{"compound": "interstitial C at the asymmetric 35.4° grain boundary (1 -4 1)/(-11 -4 5) (Σ27) in fcc Rh", "system": "site ranked 67 of 129 from the most stable by a learned potential, 1.09 solute atoms per nm²", "method": "LAK + Landauer transport", "remark": "the same calculation in r2SCAN missed its lab check on pure metals' clean boundaries", "change in specific resistance relative to the clean grain boundary [fΩ m²]": 0.013, "Sharvin-corrected specific resistance [fΩ m²]": 0.446, "mean electron reflection probability for incidence from the (1 -4 1) grain [%]": 51.7, "mean electron reflection probability for incidence from the (-11 -4 5) grain [%]": 51.2, "area-normalized Landauer conductance [×10¹⁵ S/m²]": 1.155}
{"compound": "the reaction CH3C(CH3)O* → CH3CCH3* + O* on Si-terminated C54-TiSi2(111)", "method": "optB88-vdW//rev-vdW-DF2", "remark": "the same calculation in rev-vdW-DF2 missed its lab check", "transition-state energy relative to the adsorbed reactant [eV]": 0.48, "TS energy vs. gas-phase reactant [eV]": -0.75}
{"compound": "Ru 2-mer on Si(111) with a complete CH3 termination of one CH3 on every top Si atom", "system": "most stable structure located, not reacted with the substrate", "method": "HSE06+D3(BJ)//r2SCAN+rVV10", "remark": "the same calculation in r2SCAN+rVV10 missed its lab check; may include a change of the surface itself; an atom lies within the surface; includes the cost of raising sunken adatoms to the surface; a much lower form may have been missed; rests on an intact structure that is metastable against reacting with the surface", "energy released per atom when isolated adatoms aggregate into the cluster (positive if exothermic) [eV]": -3.17, "E_(N−1) + E1 − EN (adsorbed clusters and isolated adatom) [eV]": -6.34}
{"compound": "dissociative electron attachment to gas-phase IrH(PF3)2 producing IrH(PF3)⁻ and PF3", "method": "r2SCAN-D4//ωB97X-D3(BJ)", "remark": "not checked against measurements; includes a large, rough spin-orbit shift", "0 K thermochemical limit for the reaction [eV]": -0.04}
{"compound": "regular network Ga-O bond near the interface of a-InGa3Zn2O8 with an a-HfO2 overlayer", "system": "1.6 Å into the amorphous InGa3Zn2O8 from interface 2, total charge 0, reaction: Ga-O + H2O → Ga-OH + H-O", "method": "HISS", "remark": "one path at one site in one model; not checked against measurements", "IS energy referenced to the separated reactants, neutral site and gas-phase H2O [eV]": -0.24, "ETS − E(site⁰) − E(H2O, gas) [eV]": 1.85, "formation energy of the final state from the neutral site and gas-phase H2O [eV]": 0.01}
{"compound": "gas-phase dissociative electron attachment e⁻ + MoCl3(NEt2) → MoCl2(NEt2)⁻ + Cl", "method": "r2SCAN-D4//ωB97X-D3(BJ)", "remark": "not checked against measurements", "0 K thermochemical limit for the reaction [eV]": 2.45}
{"compound": "a-In–Ga–Zn–O with cation ratio In:Ga:Zn = 2:1:1", "system": "In atom (with a share of the trapped electrons; neighbours O at 2.14, 2.20, 2.26, 2.26 and 2.40 Å; nearest metal Zn at 2.85 Å; 2.25 Å from the defect) at an O vacancy (charge 0; the missing O was bonded to 2 In, 1 Ga and 1 Zn; nearest metals Zn at 1.4 Å, In at 2.3 Å, In at 2.4 Å, Ga at 2.4 Å and Zn at 3.5 Å)", "method": "r²SCAN", "remark": "not checked against measurements; a learned potential made the glass; it may ionize in a larger cell; with the core hole its sign may differ", "In 1s BE shift (initial state only) vs. mean In BE of the defect-free film [eV]": -0.10, "initial-state chemical shift of the In 1s XPS binding energy from the same atom's defect-free value [eV]": 0.10}
{"compound": "an antiparallel bilayer of MoSi2N4 in AbBcBbA CbBaBbC stacking", "system": "sites lettered from the bottom, anions in capitals", "method": "rev-vdW-DF2 with spin-orbit coupling", "remark": "not checked against measurements", "valence band edge Ev at the zone centre relative to the vacuum above the top surface [eV]": -5.544, "layer 1 character of the valence-band maximum (bottom layer = 1) [%]": 50, "layer 2 character of the valence-band maximum (bottom layer = 1) [%]": 50, "conduction band minimum at K relative to the top vacuum level [eV]": -3.835, "share of the CBM partial charge density in layer 1 from the bottom [%]": 50, "share of the CBM partial charge density in layer 2 from the bottom [%]": 50}
{"compound": "rhombohedral BTO", "space_group": "No. 160", "system": "chromium interstitial", "method": "r2SCAN with HSE06 band edges", "remark": "a lower state may be missing", "zero-phonon line (ZPL) for electron capture at q = +3 [eV]": 2.27, "lattice relaxation energy for electron capture by the +3 charge state [eV]": 0.77, "mean phonon energy ħω for electron capture at q = +3 [meV]": 72, "S (Huang–Rhys, lower bound) for e⁻ capture at q = +3": 10.6, "classical barrier for nonradiative electron capture in the +3 charge state [eV]": 0.74, "FWHM at 300 K of the luminescence from electron capture by a centre of charge +3 [eV]": 0.59}
{"compound": "amorphous Ga2O3", "system": "Ga atom (neighbours O at 1.87, 1.88 and 1.90 Å; nearest metal Ga at 2.99 Å; 1.87 Å from the defect) with the most spin in its sphere at an O vacancy (charge +1; the missing O was bonded to 3 Ga; nearest metals Ga at 1.9 Å, Ga at 2.2 Å, Ga at 2.3 Å, Ga at 3.3 Å and Ga at 3.4 Å)", "method": "r²SCAN", "remark": "a learned potential made the glass; this form is never the stable one in HSE06", "s-like net spin within the atom's PAW radius [electrons]": 0.159, "p-electron spin moment of the atom within its PAW sphere [electrons]": 0.125, "d-orbital spin population in the atom's PAW sphere [electrons]": 0.005}
{"compound": "O interstitial near the amorphous SiO2/amorphous InGaZnO4 interface", "system": "d = 1.6 Å from interface 2 into a-SiO2, bonding: 2 O (q = +2), 2 Si (q = -2)", "method": "HSE", "remark": "one site in one model; not converged with the cell's size; its depth differs with its charge; this method missed its lab check", "effective correlation energy U for defect charge q = +1 [eV]": 0.22}
{"compound": "V6O13 (hexavanadium tridecaoxide)", "space_group": "No. 12", "method": "rev-vdW-DF2", "remark": "not checked against measurements; its phonons are doubtful; open d shells are described poorly without a U", "heat of formation at 298 K from solid vanadium and O2 gas at 1 bar, with harmonic phonons [eV/atom]": -2.476}
{"compound": "wurtzite CoO(0001) with 5.7 bridging OH per nm² (a model of cobalt's native oxide)", "system": "HfCl4 adsorbed on a full inhibitor layer of acetylacetone (enol) (bound by Hacac + OH* → C5H7O2* + H2O; 2.8 per nm²), less one molecule per cell,, 1.40 nm² cell", "method": "r2SCAN+rVV10", "nearest-neighbour distance from the molecule's Cl to surface Co [Å]": 2.34}
{"compound": "a (111) superlattice of perovskite SrTiO3 and BaZrO3", "system": "3 and 1 cation planes in turn, stress-free, space group P1, pseudocubic axes a ≤ b ≤ c", "method": "GGA-PBEsol", "remark": "the same calculation in PBEsol on the r2SCAN+rVV10 structure missed its lab check; its symmetry isn't settled", "optical relative permittivity parallel to a": 5.86, "high-frequency dielectric constant along b": 5.85, "high-frequency relative permittivity parallel to the c axis": 5.86}
{"compound": "a-In–Ga–Zn–O with cation ratio In:Ga:Zn = 1:1:2", "system": "O atom (bonded to 1 In, 1 Ga and 2 Zn; 2.80 Å from the defect) at an O vacancy holding one H (charge -1; as H on metal; the missing O was bonded to 2 Ga and 1 Zn; nearest metals Ga at 1.6 Å, Zn at 2.0 Å, In at 3.0 Å, Zn at 3.2 Å and Zn at 3.4 Å)", "method": "r²SCAN", "remark": "not checked against measurements; a learned potential made the glass; it may ionize in a larger cell; metals trap two of the electrons, and in HSE06 such forms are almost never as stable as charge +1; includes a lasting rearrangement of the glass; without the cell's charged background, about 0.2 eV higher per unit of positive charge; with the core hole its sign may differ", "O 1s BE shift (initial state only) vs. mean O BE of the defect-free film [eV]": 0.17, "initial-state chemical shift of the O 1s XPS binding energy from the same atom's defect-free value [eV]": -0.09}
{"compound": "an isolated pair of neutral Al and Te atoms", "system": "lowest electronic state found, relative to the separate atoms", "method": "scalar-relativistic PBE0", "remark": "not checked against measurements", "interatomic potential at 0.5 Å [eV]": 1276.4, "interatomic potential at 0.6 Å [eV]": 753.5, "interatomic potential at 0.7 Å [eV]": 465.9, "interatomic potential at 0.8 Å [eV]": 285.5, "interatomic potential at 0.9 Å [eV]": 177.7, "interatomic potential at 1 Å [eV]": 114.2}